Calculations on Ta at the Σ3 (111)[1-10] symmetric tilt grain boundary in fcc Ir (most stable site, one solute atom per 0.77 nm²) with r²SCAN yield a shortest Ta-Ir distance from the solute of 2.71 Å, a Bader charge of the Ta solute of 1.77 e and a Voronoi volume of the Ta solute of 14.2 Å³.